Simulation summary

With r2SCAN ΔSCF on r2SCAN+rVV10 geometries, we obtain for a C atom (in C6H18N3Si; bonded to 3 H and N; one of 6 alike) of reacted SiH(NMe2)3 (split into C6H18N3Si (on O) and H (on Ru)) on Ru(0001)-p(2×2)-O (θ = 1/4, hcp sites) (surface coverage 0.99 nm⁻²) (remark: not checked against measurements; other products may be lower; the hole is probably overscreened in this small cell) a core-level C 1s binding-energy shift (relative to C bonded to 3 H and N in gaseous SiH(NMe2)3, after adding the adsorbate-free surface's work function) of 0.27 eV and a final-state (screening) part of the C 1s shift (relative to C bonded to 3 H and N in gaseous SiH(NMe2)3, after adding the adsorbate-free surface's work function) of -1.43 eV.
Calculations on a vacancy of O next to a vacancy of Zr in monoclinic ZrO2 (space group P21/c) (charge -3, spin 1/2, on the O site with 3 Zr at a mean 2.09 Å, about C1 symmetry, nucleus: O with 4 Zr at 2.13 to 2.31 Å, 5.55 Å from the atom with the most spin) with r2SCAN on HSE06 geometries yield a quadrupole coupling eQVzz/h of ¹⁷O of -0.86 MHz and a net spin on the atom (in its Voronoi cell) of 0.007 electrons.
Calculations on KSn2 (space group #194) (DFT-r2SCAN optimised crystal structure) with LAK + Boltzmann transport with a constant relaxation time (remark: the same calculation in r2SCAN missed its lab check on Hall coefficients for a constant mean free path) yield an ordinary weak-field Hall coefficient at 295 K (negative if electron-like) (field along a) of 0.350 ×10⁻¹⁰ m³/C, an ordinary weak-field Hall coefficient at 295 K (negative if electron-like) (field along c) of -4.09 ×10⁻¹⁰ m³/C and an ordinary weak-field Hall coefficient at 295 K (negative if electron-like) (averaged over directions) of -1.13 ×10⁻¹⁰ m³/C.
With transition-state theory on PBEsol with r2SCAN+rVV10's prefactor, we obtain for a single Mo adatom on a monolayer of Mo adopting the in-plane lattice of Ta(110) (remark: not checked against measurements; the added element's arrangement is assumed; the prefactor is assumed, and may be tenfold off) a rate per path of exchange with a surface atom (25 °C) of 4.9e-10 s⁻¹, a rate per path of exchange with a surface atom (100 °C) of 1e-05 s⁻¹, a rate per path of exchange with a surface atom (250 °C) of 0.84 s⁻¹ and a rate per path of exchange with a surface atom (400 °C) of 450 s⁻¹.
With PBE0-D3(BJ)/SMD//B3LYP-D4, we obtain for the aqueous oxidation of the Si-Si bond of Si(SiH3)2(OH)-SiH3 (a cluster model of silicon) by peracetic acid (3 further explicit waters, etchant at 1 mol/L, an alternative to the lowest path found, one-step oxidation) (remark: this method missed its lab check) a Gibbs energy barrier at 25 °C (largest rise from the reactants or any minimum reached first) of 84.9 kJ/mol.
With DFT (r2SCAN), we obtain for a Ga atom (bonded to 4 O; 3.94 Å from the defect) at interstitial H (charge -1; as H on metal; nearest metals Zn at 1.7 Å, Ga at 1.7 Å, Zn at 3.1 Å, Ga at 3.2 Å and Zn at 3.2 Å) in gallium zinc oxide (amorphous, 5 Ga per 1 Zn) (remark: such values missed their lab check; a learned potential made the glass; usually not the lowest form at this charge; includes a lasting rearrangement of the glass) a quadrupole coupling C_Q of ⁷¹Ga of 15.7 MHz and a field-gradient asymmetry η of 0.46.
With hybrid DFT (HSE06), we obtain for an N dangling bond (backed by two Si) with added H near the interface of Si3N4 on Si(001) (3.1 Å into the amorphous Si3N4 from interface 1) (remark: one site in one model; a lower structure may be missing; not checked against measurements) a passivation reaction energy (negative if exothermic) exchanging atoms with H2 molecules (Fermi level at mid-gap of Si) of -1.78 eV.
With PBE0-D3(BJ)/SMD//B3LYP-D4 with no outer waters and a literature proton hydration energy, we obtain for the reaction [Co(C6H5O2)(H2O)4]⁺(aq) ⇌ [Co(C6H4O2)(H2O)4](aq) + H⁺(aq) (ligand, in any protonation state: catecholate) (remark: the same calculation in ωB97M-V/SMD missed its lab check; the method's mean absolute error on like measurements is 4.1 log units) a pKa at 25 °C of 8.1.
Calculations on InSb (indium(III) antimonide) (space group #216) (tensile loading in the [110] direction, uniaxial stress state) with DFT (r2SCAN) yield a transverse strain (perpendicular to the load and to [001], at 15% tensile strain) of 0.2 %, a transverse strain (perpendicular to the load and to [001], at 17.5% tensile strain) of 0.4 %, a transverse strain (perpendicular to the load and to [001], at 20% tensile strain) of 0.6 %, a transverse strain (perpendicular to the load and to [001], at 22.5% tensile strain) of 0.7 %, a transverse strain (perpendicular to the load and to [001], at 23.8% tensile strain) of 0.8 % and a transverse strain (perpendicular to the load and to [001], at 25% tensile strain) of 0.7 %.
Calculations on a free-standing Hf0.5Zr0.5O2 slab (parent phase: tetragonal P42/nmc, orientation: (100), cation layers: 8) (3.6 × 3.6 × 5.2 Å cell setting, Hf/Zr ordered in alternate layers, 3 O removed per 37 Å² of each surface and 2 F added per atom removed) with r2SCAN on r2SCAN+rVV10 geometries (remark: not checked against measurements) yield an energy of the crystal that it was cut from relative to the bulk monoclinic (P21/c) phase of 113.7 meV per cation.
Calculations on gaseous POBr2⁺ (singlet, cation of: dibromooxophosphorus) with ωB97X-D3(BJ) yield a Hirshfeld charge on the P atom of 0.57 e, a Hirshfeld charge on the O atom of -0.19 e and a Hirshfeld charge on each Br atom of 0.31 e.
Calculations on Ga2O3 (space group C2/m) (β-gallia-type structure, axes b < c < a, β = 104°, in uniaxial strain normal to (001), lateral lattice held) with DFT (r2SCAN) (remark: on a k-mesh that may miss the band edges) yield a calculated band gap (at 0% tensile strain) of 2.96 eV, a calculated band gap (at 1.2% tensile strain) of 2.86 eV, a calculated band gap (at 3% tensile strain) of 2.69 eV, a calculated band gap (at 6% tensile strain) of 2.39 eV, a calculated band gap (at 7.5% tensile strain) of 2.23 eV and a calculated band gap (at 9% tensile strain) of 2.07 eV.
With RPBE//rev-vdW-DF2, we obtain for Al(CH3CH(CH2)CH3)2 + IrCl(CO)3 → Al(CH3CH(CH2)CH3)2Cl + Ir(CO)3 (all species adsorbed, IrAl(110), Al/Ir termination) (remark: only an estimate, as no saddle converged; the top lies below the separated reactants or products) an activation barrier from the separately adsorbed reactants of -0.26 eV.
Calculations on β-WB (space group Cmcm) (averaged over orientations, single crystal with fully diffuse surfaces) with RPBE + a Boltzmann size-effect model (remark: not checked against measurements; its bulk resistivity comes from a calculation that missed its lab check) yield a square-wire resistivity at 295 K (5 nm wide) of 30.0 μΩ cm, a square-wire resistivity at 295 K (10 nm wide) of 22.3 μΩ cm, a square-wire resistivity at 295 K (20 nm wide) of 18.5 μΩ cm and a square-wire resistivity at 295 K (50 nm wide) of 16.4 μΩ cm.
Calculations on the gas-phase dissociation HfOI → HfI + O with PBE0-D3(BJ)//ωB97X-D3(BJ) (remark: not checked against measurements) yield a bond dissociation energy at 0 K of 7.68 eV.
Calculations on wz-AlN with a cation-site Ga concentration of 50% (zero pressure, one Al24Ga24N48 SQS) with r2SCAN+rVV10 yield a static permittivity perpendicular to c (at fixed strain) of 8.61 and a static permittivity along c (at fixed strain) of 9.72.
With transition-state theory on r2SCAN+rVV10, we obtain for the reaction Mo(PhEt)(PhEt·H)* + H2 → MoH(PhEt)(PhEt·H)* + H* (with that H on an atom that held the fragment) on amorphous SiO2 with 4.1 OH per nm², carrying the product of O-H* + Mo(PhEt)2 → O-Mo(PhEt)(PhEt·H)* (1.45 nm² cell, gas at 10 Pa) (remark: not checked against measurements; a lower path may exist; a product has no bond to the surface, and might desorb; a structure isn't fully relaxed; one patch of a glass that a learned potential made; other bonds change too; the precursor's own reaction is doubtful; the saddle covers only part of the step; the slab has a lower form) a log10 of the reverse rate constant in s⁻¹ (250 °C) of 3.6.
Calculations on the gas-phase dissociative ionization e⁻ + SnHCl3 → SnCl3⁺ + H + 2 e⁻ with B2GP-PLYP-D3(BJ)//ωB97X-D3(BJ) (remark: not checked against measurements) yield a thermochemical threshold energy at 0 K of 11.52 eV.
With r2SCAN on r2SCAN+rVV10 geometries, we obtain for a Cl atom (in ClOS; bonded to S, and to Hf of the surface) of reacted SOCl2 (split into ClOS (on Hf and O) and Cl (on Hf)) on HfO2(-111) (monoclinic, hydroxylated, 2.3 terminal OH nm⁻² + 2.3 bridging OH nm⁻²) (surface coverage 0.76 nm⁻²) (remark: other products may be lower) a Bader charge of Cl (ground state) of -0.44 e, a Bader charge of Cl (with the core hole, counting its charge) of 0.10 e and an adsorbate's gain of Bader electrons with the core hole (which overstates the charge transfer) of 0.27.
Calculations on the gas-phase reaction ReCp(CO)2(NH3) → ReCp(CO)2 + NH3 with ωB97M(2)//PBE0-D3(BJ) (remark: not checked against measurements) yield a bond dissociation enthalpy at 298 K of 166.8 kJ/mol.
Calculations on the capture of a free electron by vapor-phase GeCl3(NC4H8) with dissociation to GeCl3⁻ + NC4H8 (ligand: pyrrolidino) with r2SCAN-D4//ωB97X-D3(BJ) (remark: not checked against measurements) yield a thermochemical threshold energy at 0 K of -1.00 eV.
Calculations on CaTiO3 perovskite (2 Sc_Ti + 1 O vacancy per 8 f.u.) (minimum-energy configuration among those sampled, fully optimized, P1 symmetry, a ≤ b ≤ c in pseudocubic notation) with r2SCAN+rVV10 (remark: not checked against measurements; includes local shifts around the defects) yield a mean polar displacement of Ti along a of 0.049 Å, a mean polar displacement of Ti along b of 0.033 Å and a mean polar displacement of Ti along c of 0.055 Å.
Calculations on the 13 non-hydroxyl O atoms (those within 4 Å of the defect) at interstitial H (charge -1; as a hydroxyl; nearest metals Ga at 2.4 Å, Ga at 2.5 Å, Zn at 2.8 Å, Ga at 2.9 Å and Ga at 3.1 Å) in am-InGaZnO4 with DFT (r2SCAN) (remark: not checked against measurements; a learned potential made the glass; metals trap two of the electrons, and in HSE06 such forms are almost never as stable as charge +1; without the cell's charged background, about 0.2 eV higher per unit of positive charge) yield a mean initial-state O 1s binding-energy shift (relative to the same atoms without the defect) of -0.05 eV.
Calculations on interstitial F in amorphous In-Ga-O with an In/Ga atomic ratio of 1/5 (site occupied as fluoride at defect charge -1, F bound 1.95 Å from Ga and 2.28 Å from In, electron chemical potential at the CBM, ½F2 reference state) with HISS (remark: a learned potential made the glass; not checked against measurements; one site in one model) yield a formation energy (charge -1) of -4.14 eV.